GW (G₀W₀@HSE06) predicts that RbAgSe (P63/mmc) has a computed direct gap E<sub>g</sub>,dir of 1.261 eV. DFT-PBEsol predicts that Ba<sub>4</sub>N<sub>2</sub>FBr (R-3m, no. 166) has a CBM effective mass of 0.59 m₀.